{"compound": "MgRu4Sc5", "space_group": "P4/mmm, #123", "method": "r2SCAN", "Sc 3d contribution to N(EF) in states per eV per Sc atom": 0.46, "Ru 4d contribution to N(EF) in states per eV per Ru atom": 0.34}